Crystal  Symmetry  Theory  Average volume per atom [Å3/atom]
Ga2PSb  P3m1  PBEsol  24.1